First-principles data

| Formula | System | Functional | Remark | Result |
|---|---|---|---|---|
| H-capped (001) face of silicon with 2×1 periodicity | band of the twist of BH2 bonded to two Si (one mode per cell) at the reacting site after the step BH3(g) + H* → BH2* + H2(g) (at a surface Si atom), lateral cell size 2.4 nm² | rev-vdW-DF2 | the product may have lower forms | harmonic frequency 661 cm^-1 |
| a-SiO2 (4.1 OH/nm²) | band of the torsion of OH bonded to Si (one mode per cell) at the reacting site after the step O-H* + O-Hf(C5H5)(NMe2)2* → (O)2Hf(C5H5)(NMe2)* + HNMe2 (earlier: HfCp(NMe2)3 binds at O-H and loses NMe2 as HNMe2), lateral cell size 1.5 nm² | r2SCAN+rVV10 | such values missed their lab check in r2SCAN+rVV10; one small patch, and a learned potential made the glass; the product may have lower forms | harmonic frequency 810 cm^-1; harmonic frequency with H replaced by D 586 cm^-1 |